| Crystal | Symmetry | Case | Functional | Remark | Result |
|---|---|---|---|---|---|
| bare (100)-oriented TiC surface | - | ordered monolayer of the amine C4H11N (R-NH2 → RNH2*, R = butyl), 3.57 molecules per nm², 1 per cell | rev-vdW-DF2 | not checked against measurements | per-molecule reaction energy ΔEr (from the uncoated surface and gaseous reactant, ΔEr < 0 favorable) -1.15 eV; area-normalised energy of reaction between the uncoated substrate and the vapour (negative when exothermic) -4.1 eV/nm²; substrate workfunction (WF) before SAM deposition 4.68 eV |
| CHCCH(CH)O(ads) → CHCHO(ads) + CHC(ads) on Ir(100) | - | - | rev-vdW-DF2 | this method missed its lab check | activation energy from the adsorbed reactant 0.67 eV |
| non-crystalline In–Ga–Zn oxide with [In]:[Ga]:[Zn] = 1:3:2 | - | In atom (with a share of the trapped electrons; neighbours O at 2.10, 2.21, 2.23 and 2.56 Å; nearest metal Zn at 2.57 Å; 2.73 Å from the defect) at interstitial H (charge -1; as a hydroxyl; nearest metals Zn at 2.4 Å, Zn at 2.4 Å, Zn at 2.4 Å, Ga at 2.6 Å and In at 2.7 Å) | LAK on r2SCAN geometries | such values missed their lab check, which had only other elements; a learned potential made the glass; metals trap two of the electrons, and in HSE06 such forms are almost never as stable as charge +1; includes a lasting rearrangement of the glass | ¹¹⁵In nuclear quadrupole coupling constant (C_Q) -433 MHz; quadrupolar asymmetry parameter ηQ 0.17 |
| amorphous In-Ga-Zn oxide (In:Ga:Zn = 3:2:1) | - | Ga atom (bonded to 4 O; 3.33 Å from the defect) at interstitial H (charge +1; as a hydroxyl; nearest metals In at 2.5 Å, In at 2.5 Å, In at 2.6 Å, In at 3.1 Å and Ga at 3.3 Å) | r²SCAN | such values missed their lab check; a learned potential made the glass | C_Q(⁷¹Ga) 22.8 MHz; quadrupolar asymmetry parameter ηQ 0.65 |
| the aqueous reaction SiF2(OH)(CH3) + NH2OH → CH4 + SiF2(OH)(ONH2) | - | undissociated molecules at 1 mol/L in pure water, no explicit solvent | PBE0-D3(BJ)/SMD//B3LYP-D4 | checked against only a few measurements | G(products) − G(reactants) at 25 °C -62.2 kJ mol⁻¹ |
| gaseous PMe2(OiPr) | - | name: isopropoxydimethylphosphine | G0W0@ωB97X-D3(BJ)//ωB97X-D3(BJ) | - | IE of occupied level 13, numbered from the top with degenerate levels merged 18.2 eV; IE of occupied level 14, numbered from the top with degenerate levels merged 19.7 eV |
| wet-chemical scission of the organosilicate low-k model compound Si(OSiH3)2(OH)–CH3 at its Si–C bond by F⁻ plus NH4⁺ in aqueous medium | - | 3 further explicit waters, etchant at 1 mol/L, its parts already together, direct path with no adduct | LC-ωPBE-D3(BJ)/SMD//B3LYP-D4 | this method missed its lab check | G_rel of the reactant complex (RC) at 25 °C, with the infinitely separated reactants set to zero 20.1 kJ mol⁻¹; relative free energy of the transition state with respect to the separated reactants, Si-F forms, Si-C breaks and H transfers, 25 °C 185.3 kJ mol⁻¹; free energy of the product complex with respect to the isolated reactants at 25 °C -53.2 kJ mol⁻¹ |
| first-order saddle point on the gas-phase protolysis pathway from RuCl4 + HCOOH to Ru(HCOO)Cl3 + HCl | - | singlet path | ωB97X-D3(BJ) | - | d(Ru–Cl) of the breaking bond 2.61 Å; Mayer bond order of the breaking Ru–Cl bond 0.39; d(H–O) of the breaking bond 2.59 Å; Mayer bond order of the breaking H–O bond 0.00; length of the forming Ru–O bond 1.92 Å; Mayer's bond order for the nascent ruthenium-oxygen bond 0.83 |
| W2N (fcc metal with ordered N in half of its octahedral holes)(001) / hcp Ru(0001) junction | - | listed from the bottom up, matched at 5:15 surface cells, strained by up to 1.8%, each crystal's close-packed rows turned from the last one's by 4° | r²SCAN | an idealized interface | net Q_Bader/A of the bottom W2N 1.9 e/nm²; electrons lost per unit area by the upper Ru (Bader analysis, negative if gained) -1.9 e/nm² |
| conversion of adsorbed Ru(acac)3 into adsorbed Ru(acac)2 plus adsorbed acac on Ru(0001) covered beforehand with 5.7 CO per nm² | - | 1.59 nm² cell, acac: acetylacetonate | rev-vdW-DF2 | this method missed its lab check on clean surfaces' barriers; the path may rise further; any barrier to entering the layer is left out; only an estimate, as no saddle converged | apparent activation energy relative to the gas-phase reactant -2.30 eV |
| Y–O bond cleavage in Y(OH)2(H2O)-OY(OH)2(H2O) (a cluster model of Y2O3) by H3PO4 in aqueous solution | - | 3 further explicit waters, etchant at 1 mol/L, a path on which the metal first binds the new group | r2SCAN-D4/SMD//B3LYP-D4 | this method missed its lab check; the metal has fewer neighbors than in many solids, so may react far more easily than its film; the metal may hold too few waters; ωB97M-V's barriers on metals are below measured ones; forms with a further bridge, which can be much lower, were left out | ΔG‡ at 25 °C (maximum rise in G from the reactants or any prior on- or off-path minimum) 47.3 kJ mol⁻¹ |
| reaction Rh(Me-amd)(CO)2* → Rh(CO)2* + Me-amd* on Rh(111) precovered with 10.2 H per nm² | - | 1.57 nm² cell, Me-amd: N,N'-dimethylacetamidinate | rev-vdW-DF2 | this method missed its lab check on clean surfaces' barriers; a ligand is bound by another atom than usual; the barrier may be far too high, as the path may not begin at the reactant's lowest pose; DFT didn't follow the whole path | activation energy from the adsorbed reactant 0.33 eV |
| aqueous oxidation of the Si-Si bond of SiH(NH2)2-SiH3 (a cluster model of silicon-rich nitride) by HO2⁻ | - | 3 further explicit waters, etchant at 1 mol/L, multistep oxidation | PBE0-D3(BJ)/SMD//B3LYP-D4 | this method missed its lab check; the change with temperature is unreliable; probably overstates the barrier, as another protonated group would leave first | log10 of the reaction rate per bond in 1/s from the Eyring equation at 80 °C with 1 M etchant 6.8 |
| gaseous PtOCl | - | name: chlorooxoplatinum | binary-encounter-Bethe (BEB) theory on G0W0 levels//ωB97X-D3(BJ) | not checked against measurements; a ground state's spin is unsure; spin-contaminated | peak electron-impact total ionization cross section (TICS) 10.5 Å²; electron energy at the peak of the ionisation cross section 80 eV |
| bare Pt(111) surface | - | surface Pt atom (bonded to 9 Pt, and to Mo of the adsorbate; 0.1 Å above the adsorbate-free surface's top heavy atom) beside intact adsorbed MoO2Cl2, coverage 0.94 per nm² | RPBE ΔSCF on r2SCAN+rVV10 geometries | its lab check passed, but had no case like this; partly dissociated, with a bond stretched by over 18% | Pt 4f7/2 core-level binding energy (CLBE, Fermi-level reference, aligned to one measured peak) 71.44 eV; Pt 4f7/2 binding energy shift relative to the substrate peak 0.38 eV |
| O/Si0.5Ge0.5(100)-p(2×2) (buckled dimers) at 9.8 O nm⁻², from the clean surface | - | removal of one surface atom as SiO(g), 1.23 nm² cell | rev-vdW-DF2//r2SCAN+rVV10 | not checked against measurements; a rebuilt layer, which a real surface needn't reach; an upper bound; one random arrangement of the alloy | minimum removal energy over the sites sampled, any ligands coming from the surface 4.00 eV |
| non-crystalline In-Zn oxide of metal composition In:Zn = 5:1 | - | O atom (bonded to 4 In; 3.79 Å from the defect) at an O vacancy (charge 0; the missing O was bonded to 4 In; nearest metals In at 1.9 Å, In at 2.3 Å, In at 2.5 Å, In at 2.7 Å and Zn at 3.1 Å) | r²SCAN | such values missed their lab check; a learned potential made the glass; it may ionize in a larger cell | nuclear quadrupole coupling constant C_Q of ¹⁷O -3.04 MHz; quadrupolar asymmetry parameter ηQ 0.17 |
| polar Pca2₁ HfO2 with cation-site fractions of 3.12% Ba and 3.12% Mo | - | stress-free, one quasi-random Hf30BaMoO64 cell, uniform polarization reversal through the tetragonal structure | r²SCAN | not checked against measurements | energy barrier to polarisation reversal, ΔEb 49.6 meV per formula unit; ΔE between final and initial polarization states, E_final − E_initial, with dopants kept on their original sites -13.8 meV per formula unit; Ps along c (ΔP/2) 49.1 μC/cm2 |
| ScF3(100), fivefold site | - | reaction Sc* + DME(g) → Sc(DME)* (DME = 1,2-dimethoxyethane) at a top Sc atom (originally bonded to 5 F), 1.62 nm² cell | ωB97M-V//r2SCAN+rVV10 | not checked against measurements; includes a rearrangement of the surface | ΔE_uptake of the ligand -2.31 eV |
| Ruddlesden-Popper Ca4Hf3O10 | - | (001) film at 0% biaxial strain, space group P21/c, the ideal Ruddlesden-Popper cell's axes a ≤ b | PBEsol on r2SCAN+rVV10 geometries | not checked against measurements; the Ruddlesden-Popper cell can't hold tilts that may lower it | site-averaged aa component of the O Born effective charge tensor -2.62 e; average Born dynamical charge of O along b -2.62 e; average c-axis Born charge of oxygen -2.56 e |
| non-crystalline In–Ga–Zn oxide with [In]:[Ga]:[Zn] = 4:1:1 | - | O atom (bonded to 3 In and 1 Ga; 2.75 Å from the defect) at interstitial H (charge +1; as a hydroxyl; nearest metals In at 2.5 Å, In at 2.6 Å, In at 2.6 Å, In at 2.7 Å and Ga at 2.8 Å) | LAK on r2SCAN geometries | such values missed their lab check; a learned potential made the glass | nuclear quadrupole coupling constant C_Q of ¹⁷O -2.24 MHz |
| amorphous Ta2O5 surface at a coverage of 4.7 OH per nm² | - | C atom (in C5H16NSi, which has no bond to the surface; bonded to 3 H and Si; one of 3 alike) of reacted SiMe3(NMe2) (turned into C5H16NSi (with H from the slab, with no bond to the surface)), coverage 0.79 per nm² | r2SCAN ΔSCF on r2SCAN+rVV10 geometries | its lab check passed, but had no case like this; one small patch, and a learned potential made the glass; the surface is metastable, as it has a lower form; other products may be lower | C 1s BE (vs. E_vac of the adsorbate-free surface, one-point calibration to experiment) 289.78 eV |
| splitting of surface-bound SiH3CH3 into adsorbed SiH2CH3 and one hydrogen adatom on the silicon-terminated (112) face of tetragonal WSi2 precovered with 12.9 oxygen atoms per square nanometer | - | 1.24 nm² cell | rev-vdW-DF2 | the surface itself rearranges; may include a further rebuilding of the surface | TS Si···H distance (bond cleavage) 1.96 Å; magnitude of the imaginary vibrational wavenumber at the saddle point, slab kept rigid 236 cm^-1; net charge on the adsorbate at the saddle point (Bader partitioning) -0.25 e; ZPE(TS) − ZPE(reactant state) -0.06 eV |
| ordered inverse spinel Zn2SnO4 | P4122 | Se-for-O substitution (SeO), on the 8d site with 3 Zn + 1 Sn neighbours at a mean 2.04 Å | G0W0 from r2SCAN + r2SCAN relaxation energies | the host's gap may be too narrow; not converged with the cell's size; not checked against measurements | (+2/+1) level relative to the valence band maximum 1.46 eV; (+1/0) level relative to the valence band maximum 1.53 eV |
| the reaction CH4* → CH3* + H* on Al/Ru-terminated RuAl(110) | - | - | harmonic transition-state theory on RPBE//rev-vdW-DF2 | - | log10 of the backward rate constant in site⁻¹ s⁻¹ at 300 °C and unit coverages 8.6; reactive sticking coefficient at 300 °C (log10) -8.2 |
| VN | P-6m2 | In diffusion by exchange with a vacancy, starting from In on N's site and a vacancy of N, whose lowest pair has In moved to V's site | RPBE on r2SCAN geometries | not checked against measurements; a structure wasn't relaxed in its final electronic state; the host rearranges differently round the pair and the lone vacancy | solute–vacancy binding energy (positive = attractive) 1.16 eV |
| Cl elimination from SiCl2N(C(CH3)(NCH(CH3)2))(CH(CH3)2)* on Ni/Si-terminated NiSi(010), lattice axes ordered b < a < c, yielding SiClN(C(CH3)(NCH(CH3)2))(CH(CH3)2)* + Cl* | - | - | rev-vdW-DF2 | - | TS Si···Cl distance (bond cleavage) 2.44 Å; magnitude of the imaginary vibrational wavenumber at the saddle point, slab kept rigid 90 cm^-1; net charge on the adsorbate at the saddle point (Bader partitioning) -1.54 e; ZPE(TS) − ZPE(reactant state) -0.03 eV |
| unsupported 8-cation-layer (101) slab cleaved from ferroelectric o-ZrO2 (Pca21) | - | polar axis c, 1×2 cell, with 1 × (O²⁻ added on the positive face and O²⁻ taken off on the negative face) per 74 Å² cell | r2SCAN+rVV10 | not checked against measurements | interlayer relaxation between cation layers 1 and 2 relative to the bulk (numbered from the positive polar surface) -11.8 %; interlayer relaxation between cation layers 2 and 3 relative to the bulk (numbered from the positive polar surface) 5.0 %; interlayer relaxation between cation layers 3 and 4 relative to the bulk (numbered from the positive polar surface) -4.0 %; interlayer relaxation between cation layers 4 and 5 relative to the bulk (numbered from the positive polar surface) 0.0 %; interlayer relaxation between cation layers 5 and 6 relative to the bulk (numbered from the positive polar surface) -0.1 % |
| 2×1-reconstructed Si(100) slab with both atoms of every dimer singly Cl-terminated | - | S atom (in F2S, which has no bond to the surface; bonded to 2 F) of reacted SF4 (split into F2S (with no bond to the surface) and 2 × F (on Si)), coverage 0.85 per nm² | r2SCAN on r2SCAN+rVV10 geometries | other products may be lower; less sure, as electrons probably drifted into a level that the hole pulls down | final-state partial charge on S from Bader analysis, including the charge of the core hole 1.34 e; increase in the adsorbate's Bader electron population with the core hole (an overestimate of the charge transfer) 0.33 |
| bare monoclinic WO3(001) | - | etch step ClF3(g) → ClF (on 1 O) + 2 F (each on 1 W) (ClF3 breaking its Cl-F bond), 1.08 nm² cell | r2SCAN+rVV10 | - | zero-point vibrational energy correction to the reaction energy, separated reactants to product 0.04 eV |
| GaN(10-10) (clean surface) | - | surface Ga atom (bonded to 3 N, and to O of the adsorbate; level with the adsorbate-free surface's top heavy atom; Ga-N 1.91 to 1.98 Å, Ga-adsorbate O 1.87 Å) beside reacted hexafluoroacetylacetone (enol) (split into C5HF6O2 (on Ga and N) and H (on N)), coverage 1.01 per nm² | HSE06 ΔSCF on r2SCAN+rVV10 geometries | its lab check passed, but had no case like this; its calibration, in a metal, may not carry over; other products may be lower | Ga 2p3/2 BE (vs. E_vac of the adsorbate-free surface, one-point calibration to experiment) 1122.32 eV |
| BaF2 | Fm-3m | fluorite-type structure, in shear on (111) along [11-2], other stresses relaxed | r²SCAN | past the peak, where the crystal may have given way; past the first instability in r2SCAN | shear-induced dilatation at 35.9% shear strain 5.8 % |